[r2SCAN on r2SCAN+rVV10 geometries] bare (110)-oriented surface of rutile-structured TiO2, surface Ti atom (bonded to 5 O, and to Si of the adsorbate; 1.2 Å below the adsorbate-free surface's top heavy atom) beside the adsorbed product of the step Si2Cl6 → SiCl3* + SiCl3* (SiCl3 = trichlorosilyl), coverage 0.87 per nm² (remark: the product may have lower forms): ground-state Bader charge of Ti = 2.18 e, Bader charge on core-ionised Ti, counting the hole's positive charge = 1.90 e